DFT results

## +2.4%-strained AlAs with one In atom knocked off its site
GGA-PBEsol results
energy of the Frenkel pair: 5.15 eV
pair's relaxation volume: 0.0842 Å³